Computed values

* BaSn3 in No. 194: DFT (PBEsol) enthalpy of formation -0.53 eV per atom; vs lab value: formation enthalpy = -46.5 kcal/mol (298 K)
* Fe3Pt4Ni5 in No. 47: DFT (PBEsol) enthalpy of formation -0.16 eV per atom
* Cd5ZnSe3Te3 in Cm: DFT (PBEsol) enthalpy of formation -0.46 eV per atom
* GeBi2Te4 in No. 160: r2SCAN+rVV10 enthalpy of formation -0.18 eV per atom; vs lab value: GeBi2Te4 (R-3m): formation enthalpy = -0.2218 eV/atom (298 K, EMF)
* WTiTeSe3, 2D sheet: WC enthalpy of formation -0.62 eV per atom
* Cd3ZnTe4 in No. 215: DFT (PBEsol) enthalpy of formation -0.30 eV per atom
* TaWO4 in No. 65: DFT (PBE) enthalpy of formation -2.17 eV per atom
* Sc3Al2N5 in No. 12: DFT (PBE) (remark: doubtful: it includes the strain energy of another functional's geometry) enthalpy of formation -1.61 eV per atom
* ScBiSb2Te6 in No. 6: PBE+D3(BJ) enthalpy of formation -0.41 eV per atom
* Y3Sc2InN6 in No. 8: DFT (PBE) (remark: doubtful: it includes the strain energy of another functional's geometry) enthalpy of formation -1.39 eV per atom
* Al4SnGeSi2O14 in No. 8: PBE+D3(BJ) (remark: doubtful: it includes the strain energy of another functional's geometry) enthalpy of formation -2.50 eV per atom
* BaSrTiSnO6 in No. 47: rSCAN (remark: doubtful: it includes the strain energy of another functional's geometry) enthalpy of formation -2.97 eV per atom
* Li3Ag3Sn2 in Pmmm: DFT (PBEsol) enthalpy of formation -0.26 eV per atom
* Pt2SiGe in No. 26: DFT (PBE) (remark: doubtful: it includes the strain energy of another functional's geometry) enthalpy of formation -0.53 eV per atom
* BaSrScNbO6 in No. 129: MACE-MPA-0 (machine-learned potential) enthalpy of formation -3.17 eV per atom
* MgZn3S2Se2 in No. 156: DFT (r2SCAN) (remark: doubtful: it includes the strain energy of another functional's geometry) enthalpy of formation -1.04 eV per atom